r2SCAN gives an O atom (bonded to 1 In, 1 Ga and 1 Zn; 3.33 Å from the defect) at an O vacancy holding one H (charge +1; as H on metal; the missing O was bonded to 1 In, 2 Ga and 1 Zn; nearest metals Ga at 1.9 Å, Zn at 2.1 Å, In at 2.3 Å, Ga at 2.5 Å and Ga at 2.9 Å) in InGaZnO4 in the amorphous phase (remark: not checked against measurements; a learned potential made the glass; without the cell's charged background, about 0.2 eV higher per unit of positive charge; with the core hole its sign may differ) an initial-state O 1s binding-energy shift (relative to its element's mean in the defect-free film) of 0.04 eV and an initial-state O 1s binding-energy shift (relative to the same atom without the defect) of 0.16 eV.
r2SCAN gives an O atom (bonded to 3 In; 3.27 Å from the defect) at an O vacancy (charge 0; the missing O was bonded to 3 In; nearest metals In at 1.5 Å, In at 1.8 Å, In at 3.0 Å, In at 3.6 Å and In at 3.7 Å) in amorphous In2O3 (remark: not checked against measurements; a learned potential made the glass; with the core hole its sign may differ) an initial-state O 1s binding-energy shift (relative to its element's mean in the defect-free film) of -0.52 eV and an initial-state O 1s binding-energy shift (relative to the same atom without the defect) of 0.04 eV.
RPBE//rev-vdW-DF2 predicts that SiCl2CH3(ads) → CH3(ads) + SiCl2(ads) on PtSi(011) with Si termination, axes b < a < c has an activation barrier from the adsorbed reactant of 1.61 eV.
r2SCAN-D4//ωB97X-D3(BJ) predicts that the gas-phase reaction Si(CH3)2(N(CH3)2)2 + SiH3NHSiH3 → Si(CH3)2(N(CH3)2)(N(SiH3)2) + HN(CH3)2 (second reactant: a molecular model of an imide bridge; surface modeled: silicon nitride) (remark: not checked against measurements) has an activation enthalpy at 298 K (from separated reactants, singlet path) of 101.5 kJ/mol.
r2SCAN+rVV10 predicts that the reaction SiH2Cl2(g) → SiH2Cl* + Cl* (dissociative adsorption; SiH2Cl goes to the Ge atom and Cl to the Si atom) at two neighbouring rebonded atoms at a step's foot (bare Si and bare Ge) on otherwise H-terminated Si(001)-(2×1) with rebonded SB steps (4.73 nm² simulation cell) (remark: not checked against measurements) has an adsorption energy before reaction (negative if bound) of -0.44 eV and a reaction energy (from the separated reactants to the product) of -2.34 eV.
r2SCAN + transition-state theory with a kT/h prefactor gives V_O defect in the interface region of a-Al2O3 on a-InGaZnO4 (2.0 Å into the amorphous Al2O3 from interface 1, total charge +1, reaction: H in the O vacancy → the vacancy + H on a nearby anion) (remark: one path at one site in one model; not checked against measurements) a log10 of the zero-point-corrected forward rate per second (at 125 °C) of -15.0 and a log10 of the zero-point-corrected forward rate per second (at 400 °C) of -3.3.
transition-state theory with Eckart tunneling on ωB97M-V//ωB97X-D3(BJ) gives the gas-phase reaction MoCl5 + SiF(OH)(OSiH3)2 → Mo(OSiF(OSiH3)2)Cl4 + HCl (second reactant: a molecular model of a silanol beside a fluoride; surface modeled: silica) (remark: not checked against measurements) a log10 of the rate constant in cm³ molecule⁻¹ s⁻¹ (100 °C, high-pressure limit) of -18.2, a log10 of the rate constant in cm³ molecule⁻¹ s⁻¹ (200 °C, high-pressure limit) of -18.0, a log10 of the rate constant in cm³ molecule⁻¹ s⁻¹ (300 °C, high-pressure limit) of -17.9 and a log10 of the rate constant in cm³ molecule⁻¹ s⁻¹ (400 °C, high-pressure limit) of -17.7.
r2SCAN+rVV10 gives perovskite SrTiO3 with 1 Ti replaced by Y and 1 O by F in a supercell of 4 formula units (lowest-energy config. found, stress σ = 0, s.g. P1) (remark: not checked against measurements) an effective coordination number of Ti of 5.2, a largest displacement of Ti from its ideal site of 0.22 Å, a mean bond length of Y of 2.192 Å, a shortest bond of Y of 2.157 Å, an effective coordination number of Y of 6 and a largest displacement of Y from its ideal site of 0.10 Å.
CCSD(T)//ωB97X-D3(BJ) gives the formation of TiCl3 and SiCl4 from TiCl4 and SiCl3 via gas-phase abstraction (remark: the same calculation in ωB97M-V missed its lab check on transition metals' reaction enthalpies) a reaction enthalpy at 298 K of -85.9 kJ/mol.
optB88-vdW//rev-vdW-DF2 predicts that CsCl-type ruthenium monosilicide (remark: not checked against measurements) has a harmonic free energy of formation at 200 °C of -0.483 eV/atom, a harmonic free energy of formation at 300 °C of -0.484 eV/atom and a harmonic free energy of formation at 400 °C of -0.485 eV/atom.
RPBE//rev-vdW-DF2 gives the reaction SiH3F* → SiH2F* + H* on Si-terminated hexagonal MoSi2(10-11) (remark: the saddle is mainly another motion than the bond's breaking) an energy of the transition state relative to the gas-phase reactant of 0.43 eV.
HSE06 on r2SCAN geometries gives an O atom (neighbours Ga at 1.90 Å (which has 4 O), In at 2.11 Å (4 O), In at 2.17 Å (5 O); 2.47 Å from the defect) at an O vacancy (charge +1; the missing O was bonded to 3 In and 1 Zn; nearest metals In at 2.1 Å, Zn at 2.2 Å, In at 2.2 Å, In at 2.6 Å and Ga at 3.3 Å) in amorphous In-Ga-Zn oxide (In:Ga:Zn = 2:1:1) (remark: a learned potential made the glass; it may ionize in a larger cell; this form is never the stable one in HSE06) a net s spin on the atom (in its PAW sphere) of 0.011 electrons and a net p spin on the atom (in its PAW sphere) of 0.022 electrons.